Simulation summary

LDA run on cubic Ir4N [Pm-3m, cubic] finished: softest optical mode frequency at q = 0 (negative if unstable) = -314.8 cm⁻¹
PET-OMat-S (machine-learned potential) run on monoclinic Cu2InLuTe4 [P2/m, monoclinic] finished: softest optical mode frequency at q = 0 (negative if unstable) = 33.77 cm⁻¹
r2SCAN+D3(BJ) run on monoclinic C8H6N2S6 [P21/c, monoclinic], at 0.5 GPa finished: softest optical mode frequency at q = 0 (negative if unstable) = 27.01 cm⁻¹
PBEsol run on rhombohedral RbBrF2 [R-3m, rhombohedral] finished: softest optical mode frequency at q = 0 (negative if unstable) = 66.56 cm⁻¹, one-third of the trace of the high-frequency dielectric tensor = 2.178, direction-averaged n(0) = 1.476, optical anisotropy Δn (n_e − n_o) = 0.201
PET-MAD-S 1.6+D3(BJ) (machine-learned potential) run on InSiGe2C3N [Pm] finished: softest optical mode frequency at q = 0 (negative if unstable) = 127.6 cm⁻¹
PET-MAD-S 1.6 (machine-learned potential) run on hexagonal GaPbNb4C2 [P-6m2, hexagonal] finished: softest optical mode frequency at q = 0 (negative if unstable) = 54.37 cm⁻¹
EAM (force field) run on orthorhombic Ni5PdCo3Fe3 [Pmm2, orthorhombic] finished: softest optical mode frequency at q = 0 (negative if unstable) = 96.47 cm⁻¹
PBEsol run on orthorhombic Ni8Fe3Mn [Fmmm, orthorhombic] finished: softest optical mode frequency at q = 0 (negative if unstable) = 104.5 cm⁻¹
PET-OMAD-S (machine-learned potential) run on monoclinic Sn5PbS6 [C2/m, monoclinic] finished: softest optical mode frequency at q = 0 (negative if unstable) = 16.40 cm⁻¹
PBEsol run on rhombohedral AuBa2Se2Br [R-3m, rhombohedral] finished: softest optical mode frequency at q = 0 (negative if unstable) = 36.03 cm⁻¹
MACE-MPA-0 (machine-learned potential) run on TaVNi12Ga2 [I4/mmm] finished: softest optical mode frequency at q = 0 (negative if unstable) = 114.8 cm⁻¹
r2SCAN+D3(BJ) run on monoclinic C5H5NO3S [P21/c, monoclinic], at 2 GPa finished: softest optical mode frequency at q = 0 (negative if unstable) = 28.47 cm⁻¹